| Formula | Space group | Case | Functional | Remark | Lattice thermal conductivity at 300 K for a defect concentration of 1 × 10¹⁷ cm⁻³ [W/m·K] | 300 K lattice thermal conductivity at a defect density of 1E18 cm-3 [W/m·K] | κ<sub>lat</sub>(300 K) at a defect concentration of 1×10¹⁹ cm⁻³ [W/m·K] | Phononic thermal conductivity at 300 K with 1 × 10²⁰ defects per cubic centimeter [W/m·K] | Phonon thermal conductivity at 300 K and a defect density of 1 × 10²¹ cm⁻³ [W/m·K] |
|---|---|---|---|---|---|---|---|---|---|
| 4H-SiC | P6<sub>3</sub>mc | interstitial Al atom, 4H phase, defects with charge +3, ignoring phonon scattering by free carriers, mean over crystal directions | PBEsol (partly with r²SCAN force constants) + T-matrix and Boltzmann transport | the same calculation in r2SCAN missed its lab check on dopants that give free carriers; the defect's scattering is probably a little low | 425 | 419 | 379 | 253 | 118 |